{"compound": "sphalerite-type AlN with 4.17% Ca occupancy of the cation sites and 4.17% O occupancy of the anion sites", "system": "cell and ions relaxed to zero stress, single Al46Ca2N46O2 SQS cell", "method": "r²SCAN+rVV10", "volume per cation site [Å³]": 21.23}
{"compound": "t-ZrO2:Al (P42/nmc) with 6.25% Al on the cation sublattice and 1.56% charge-compensating V_O on the O sublattice", "system": "in-plane lattice fixed to the polar phase's (001) plane at -2% biaxial strain, most stable orientation of this phase, one Zr30Al2O63 special quasirandom structure", "method": "r²SCAN+rVV10", "volume per cation site [Å³]": 32.52, "mean in-plane stress (positive if tensile) [GPa]": -7.4}
{"compound": "noncentrosymmetric orthorhombic Pca2₁ polymorph of Hf0.5Zr0.5O2", "system": "no applied stress, one quasirandom Hf16Zr16O64 supercell, single-domain homogeneous reversal by way of the T phase (P4_2/nmc)", "method": "r²SCAN+rVV10", "volume per cation site (at the transition state) [Å³]": 33.55, "calculated band gap (at the transition state) [eV]": 4.86}
{"compound": "wurtzite AlN with 4.17% In and 4.17% La on the cation sublattice", "system": "cell and ions relaxed to zero stress, single Al44In2La2N48 SQS cell", "method": "r²SCAN+rVV10", "volume per cation site [Å³]": 21.85, "c/a ratio": 1.602, "mean internal parameter u": 0.3819}
{"compound": "antipolar orthorhombic (Pbca) ZrO2 with Ce on 6.25% of the cation sites", "system": "clamped to the polar phase's (111) plane at +2% biaxial strain, in its own lowest orientation, one quasi-random Zr30Ce2O64 cell", "method": "r²SCAN+rVV10", "volume per cation site [Å³]": 34.96, "mean in-plane stress (positive if tensile) [GPa]": 7.4}
{"compound": "wurtzite GaN with 25% Lu on the cation sublattice", "system": "cell and ions relaxed to zero stress, single Ga36Lu12N48 SQS cell", "method": "r²SCAN+rVV10", "volume per cation site [Å³]": 24.90, "c/a ratio": 1.583, "mean internal parameter u": 0.3846}
{"compound": "polar orthorhombic (Pca21) HfO2 with Y on 12.5% of the cation sites and Nb on 12.5% of the cation sites", "system": "σ = 0, Hf24Y4Nb4O64 SQS (one configuration), homogeneous P reversal through Pbcm, O anions traversing the metal planes", "method": "r²SCAN+rVV10", "volume per cation site (at the transition state) [Å³]": 32.88, "calculated band gap (at the transition state) [eV]": 3.46}
{"compound": "polar orthorhombic (Pca21) ZrO2 with Se on 6.25% of the anion sites", "system": "Zr32O60Se4 cell at its equilibrium lattice parameters", "method": "r²SCAN+rVV10", "volume per cation site [Å³]": 35.55, "mean polar displacement of the anions from their fluorite sites [Å]": 0.344}
{"compound": "Ge-substituted Pca2₁ Hf0.5Zr0.5O2, 6.25% of cation sites", "system": "in-plane lattice fixed to the polar phase's (111) plane at -2% biaxial strain, most stable orientation of this phase, one Hf15Zr15Ge2O64 special quasirandom structure", "method": "r²SCAN+rVV10", "volume per cation site [Å³]": 32.69, "mean in-plane stress (positive if tensile) [GPa]": -8.3}
{"compound": "Pca21-phase Hf0.5Zr0.5O2 with silicon on 6.25% of its cation sites and charge-uncompensated vacancies on 3.12% of its O sites", "system": "cell and ions relaxed to zero stress, single Hf15Zr15Si2O62 SQS cell", "method": "r²SCAN+rVV10", "remark": "the polar phase is strongly distorted", "volume per cation site [Å³]": 33.34, "mean polar displacement of the anions from their fluorite sites [Å]": 0.208}
{"compound": "Ti-substituted Pca2₁ HfO2, 12.5% of cation sites", "system": "no applied stress, one quasirandom Hf28Ti4O64 supercell, single-domain homogeneous reversal by way of the T phase (P4_2/nmc)", "method": "r²SCAN+rVV10", "remark": "the tetragonal structure is distorted", "volume per cation site (at the transition state) [Å³]": 32.97, "calculated band gap (at the transition state) [eV]": 3.45}
{"compound": "rocksalt (RS) Al0.67Sc0.33N supercell with substitutional doping of 8.33 Ca per 100 cations and 8.33 O per 100 anions", "system": "cell and ions relaxed to zero stress, single Al28Sc16Ca4N44O4 SQS cell", "method": "r²SCAN+rVV10", "volume per cation site [Å³]": 19.73}
{"compound": "wurtzite Al0.75Sc0.25N with 8.33% Ga on the cation sublattice", "system": "fully relaxed, one Al32Sc12Ga4N48 SQS, lowest unconstrained polarization switching pathway found for 48 f.u.", "method": "r²SCAN+rVV10", "volume per cation site (at the transition state) [Å³]": 22.88, "c/a ratio (at the transition state)": 1.548, "calculated band gap (at the transition state) [eV]": 3.17}
{"compound": "wurtzite Ga0.75Sc0.25N with Gd on 8.33% of the cation sites", "system": "stress-free, one quasi-random Ga32Sc12Gd4N48 cell, uniform polarization reversal through the layered hexagonal structure", "method": "r²SCAN+rVV10", "remark": "4f levels left out", "volume per cation site (at the transition state) [Å³]": 24.22, "c/a ratio (at the transition state)": 1.331, "calculated band gap (at the transition state) [eV]": 1.77}
{"compound": "tetragonal (P42/nmc) ZrO2 with Ba on 6.25% of the cation sites and W on 6.25% of the cation sites", "system": "stress-free, one quasi-random Zr28Ba2W2O64 cell", "method": "r²SCAN+rVV10", "remark": "the tetragonal cell is distorted, and is tetragonal only on average", "volume per cation site [Å³]": 34.83}
{"compound": "noncentrosymmetric orthorhombic Pca2₁ polymorph of HfO2", "system": "(001) film, 0% biaxial strain, homogeneous switching with exchange of the polar and spacer layers", "method": "r²SCAN+rVV10", "volume per cation site (at the transition state) [Å³]": 33.18, "calculated band gap (at the transition state) [eV]": 5.30}